r2SCAN+rVV10 with HSE06 band edges predicts that a SiTe2(0001) contact to AlGaAs2(112) [zincblende (110)] (remark: this method failed a lab check: a barrier's change between two metals on one substrate) has an n-type Schottky barrier height of 1.04 eV and a p-type Schottky barrier height of 0.707 eV.
r2SCAN+rVV10 predicts that the CoAl(111)/rhombohedral Al2O3(0001) interface (remark: this method failed a lab check: work of separation) has an ideal work of separation (W_sep) of 1.78 J m⁻².
r2SCAN+rVV10 gives the NdAlO3(01-12)/KF(100) interface a shortest nearest-neighbor distance across the interface of 2.45 angstrom.
r2SCAN+rVV10 with HSE06 band edges predicts that a NbRu(111) contact to PbClF(001), lattice match 2 (remark: this method failed a lab check: a barrier's change between two metals on one substrate) has an n-type Schottky barrier height of 0.674 eV and a p-type Schottky barrier height of 3.61 eV.